Calculated properties

FeLi2Ni3O8 [R-3m], (0001) biaxial strain, ε = +1.5% by LDA => volume 9.0 Å³ per atom
NbBr4 [C2/m], +3% biaxial strain in the (100) plane by LDA => calculated smallest direct gap 0.710 eV
Ni [Fm-3m] by PBEsol => elastic Debye temperature 520.7 K [expt.: Debye temperature = 456 K (calorimetric, specific-heat curve fitting)]
N4SiTi2 [Cc] by PBEsol => mean distance from the Ti site to its 4 nearest neighbours 1.929 Å
CsCl-type AlCo, (001) biaxial strain, ε = -2% by PBE => volume 11.4 Å³ per atom
GeO8Ti3 [Cmmm], (010) biaxial strain, ε = +1.2% by GFN1-xTB (tight binding) (remark: doubtful) => mean electron mass 1.66 electron masses
InGaSnO5 [P2/m], -4.5% biaxial strain in the (001) plane, other dimensions held by PET-MAD-S 1.6 (machine-learned potential) => energy relative to the unstrained cell 67.48 meV/atom, mean in-plane stress, positive in tension -20.32 GPa
Al2As3Ga [Imm2] by PBEsol => lattice constant a 4.015 Å, lattice constant b 12.04 Å, lattice constant c 5.672 Å, density 4.220 g/cm³, mean distance to the nearest neighbour 2.456 Å
B4Cr4FeMn [P4/m], ε_[001] = -0.75%, uniaxial by PBEsol => lattice constant a 5.460 Å, lattice constant c 2.857 Å, density 7.056 g/cm³, mean distance to the nearest neighbour 2.021 Å, shortest distance from B to its first shell of neighbours 1.804 Å, longest distance from B to its first shell of neighbours 1.804 Å
KAl2Ga [F-43m] by PBEsol (remark: without LO-TO splitting) => top optical phonon 232 cm⁻¹
K2BaSi4 [Ima2] by PBE => volume 30.9 Å³ per atom
ordered In0.25Ga0.75Se [P3m1] by PET-OMat-S+D3(BJ) (machine-learned potential) => volume 25.7 Å³ per atom
Co3CuNi [R3m], ε_[0001] = -1.6%, uniaxial by PBE => density of states within about 0.2 eV of the Fermi level 0.899 states/eV per atom, spin polarisation near the Fermi level -65.12 %, largest spin moment on one atom 1.611 μB
InSbSeTe2 [Cm] by PET-MAD-S 1.6+D3(BJ) (machine-learned potential) => bulk modulus 28 GPa
NaLi2V6O12 [P-3] by PBE+U => energy of formation -2.46 eV per atom
Au2Br2ClCu [P3m1] by PBE+D3(BJ) => density 8.746 g/cm³, mean distance to the nearest neighbour 2.685 Å, lattice constant a 3.719 Å, lattice constant c 10.34 Å, mean distance from the Au site to its first shell of neighbours 2.844 Å